Compound & Symmetry & System & Theory & Remark & Result \\
\hline
Zn3In2O6 & R3m, #160 & +3% biaxial strain in (0001), no Poisson relaxation & r²SCAN & - & energy relative to the unstrained cell 25.29 meV/atom; mean in-plane stress, positive in tension 9.835 GPa \\
8H-SiC & - & uniaxial strain ∥ [1-100]: -1.5% & Tersoff (force field) & - & energy relative to the unstrained cell 3.297 meV/atom; uniaxial stress, positive in tension -6.798 GPa \\
LiHg2BSe4 & I-4, #82 & (001)-plane biaxial strain: -3% & r²SCAN & - & energy relative to the unstrained cell 9.558 meV/atom; mean in-plane stress, positive in tension -2.310 GPa \\
RbAlPH & P63mc & -3% biaxial strain in the (0001) plane & GGA-PBEsol & - & energy relative to the unstrained cell 13.56 meV/atom; mean in-plane stress, positive in tension -3.499 GPa \\
Si5C3 & I-42m & -1.5% uniaxial strain along [001] & Tersoff (force field) & - & energy relative to the unstrained cell 1.663 meV/atom; uniaxial stress, positive in tension -2.832 GPa \\
coesite (SiO2) & C2/c, #15 & (100)-plane biaxial strain: +1.2% & non-SCC DFTB (tight binding) & - & energy relative to the unstrained cell 1.909 meV/atom; mean in-plane stress, positive in tension 2.422 GPa \\
HfTi2Te6 & P-31m, #162 & (0001)-plane biaxial strain: -3% & r2SCAN+rVV10 & doubtful & energy relative to the unstrained cell 14.61 meV/atom \\
TlCdRhCl6 & P312 & +1% biaxial strain in the (10-10) plane, other dimensions held & SCAN+rVV10 & - & energy relative to the unstrained cell 0.438 meV/atom; mean in-plane stress, positive in tension 0.568 GPa \\
tetragonal rutile SnO2 & - & +3.6% biaxial strain in (110), no Poisson relaxation & PET-OMAD-S (machine-learned potential) & - & energy relative to the unstrained cell 45.31 meV/atom; mean in-plane stress, positive in tension 15.12 GPa \\
Cs2PbBrI3 & Immm & +1.6% biaxial strain in the (001) plane, other dimensions held & SevenNet-l3i5+D3(BJ) (machine-learned potential) & - & energy relative to the unstrained cell 2.909 meV/atom; mean in-plane stress, positive in tension 0.558 GPa \\
GaAl4PSb4 & R3m & +3% biaxial strain in the (0001) plane & r²SCAN & - & energy relative to the unstrained cell 19.13 meV/atom; mean in-plane stress, positive in tension 3.545 GPa \\
TaAu5 & C2/m & -1.5% biaxial strain in the (001) plane & EAM (force field) & doubtful: it relaxed to a cell whose proportions differ from the given one's by over 8% & energy relative to the unstrained cell 4.707 meV/atom; mean in-plane stress, positive in tension -2.851 GPa \\